amorphous InGaZnO4 (cooled at 270 K/ps), In atom (with a share of the trapped electrons; neighbours O at 2.12, 2.17, 2.24 and 2.29 Å; nearest metal Zn at 2.60 Å; 1.85 Å from the defect) at an O vacancy (charge 0; the missing O was bonded to 2 In, 1 Ga and 1 Zn; nearest metals Zn at 1.8 Å, In at 1.9 Å, In at 2.7 Å, Ga at 3.3 Å and Ga at 3.5 Å) by r²SCAN (remark: a learned potential made the glass; includes a lasting rearrangement of the glass) -> s-electron gain inside the atomic sphere vs. the same atom with no defect 0.16